With Boltzmann equation in r2SCAN+rVV10, we obtain for ordered Mg0.5Hg0.5Te in I-42d (temperature: 300) a κl,avg (300 K, phonon BTE, r2SCAN) of 0.69 W/m·K, a lowest directional κL at 300 K (r2SCAN, phonon BTE) of 0.68 W/m·K, an anisotropy factor κ_lat(max)/κ_lat(min) at T = 300 K from the BTE with the r2SCAN meta-GGA of 1.06, an average phonon linewidth-to-frequency ratio at 300 K from the Boltzmann transport equation with r2SCAN of 4.98 % and a coherence fraction κC/(κP + κC) at 300 K from r2SCAN BTE calculations of 12.51 %.
With HSE, we obtain for BaHf(PO4)2 in C2/m a low-frequency dielectric constant of 15.1.